Simulation summary

We ran r²SCAN on an O atom (bonded to 3 In at 2.10 to 2.15 Å) (the higher in coupling of 2 such) in amorphous In-Ga-Zn-O (In:Ga:Zn = 10:1:1) (defect-free quenched configuration #2) (remark: such values missed their lab check; a learned potential made the glass) and found that its quadrupole coupling C_Q of ¹⁷O is 4.91 MHz and its field-gradient asymmetry η is 0.73.

When [TeO2F4]2− in water (geometry: octahedral, multiplicity: 1) is calculated with B3LYP-D4/C-PCM with 12 explicit outer waters, the mean bond length from Te to F is 1.978 Å, the mean bond length from Te to oxo is 1.853 Å, the number of hydrogen bonds donated to the outer waters is 0.00 and the number of hydrogen bonds accepted from the outer waters is 6.

We ran GGA-PBEsol on tetragonal (P42/nmc) HfO2 with Ga on 12.5% of the cation sites and Nb on 12.5% of the cation sites (stress-free, one quasi-random Hf24Ga4Nb4O64 cell) (remark: the same calculation in r2SCAN+rVV10 missed its lab check; the tetragonal cell is distorted, and is tetragonal only on average) and found that its energy relative to the polar Pca21 phase is 1.0 meV per formula unit.

We ran r²SCAN on Ca-Ti co-doped wurtzite AlN with 8.33% Ca and 8.33% Ti on the cation sites (single-domain (0001) epitaxial film, -2% biaxial strain, alloy modeled by one Al40Ca4Ti4N48 SQS) (remark: not checked against measurements) and found that its elastic constant C11 is 364 GPa, its elastic constant C12 is 160 GPa, its elastic constant C13 is 120 GPa, its elastic constant C33 is 346 GPa and its elastic constant C44 is 93 GPa.